{"formula": "FePt3", "sg": "P63/mmc", "case": "(10-11) surface, 9.7 Å film", "xc": "hybrid DFT (HSE06)", "magnetic moment per atom [Bohr magnetons per atom]": 1.24}